Calculated properties

crystal; symmetry; method; result
SrCuScS3; Cmcm; r²SCAN; "rms displacement along one axis at 298 K (Sr) 0.109 Å; rms displacement along one axis at 298 K (Cu) 0.104 Å; rms displacement along one axis at 298 K (Sc) 0.086 Å; rms displacement along one axis at 298 K (S) 0.086 Å"
CuAu-ordered copper aluminum sulfide; -; r²SCAN; "rms displacement along one axis at 298 K (Cu) 0.120 Å; rms displacement along one axis at 298 K (Al) 0.090 Å; rms displacement along one axis at 298 K (S) 0.089 Å"